Calculated properties

Calculations on ordered GaP0.5Sb0.5 (010) [Cm] (4.1 Å film) with GW (G₀W₀@PBE) yield a calculated band gap E_g of 2.65 eV.
With HISS, we obtain for Ag2SnSe2Te (010) [Cmc21] (3.8 Å film) a calculated band gap E_g of 2.12 eV.
With hybrid DFT (HSE06), we obtain for SrMgO2 [P3121] a calculated band gap E_g of 4.81 eV.
With r2SCAN+rVV10, we obtain for HfTaS2Se2 [P2/m] a calculated band gap E_g of 0.00 eV.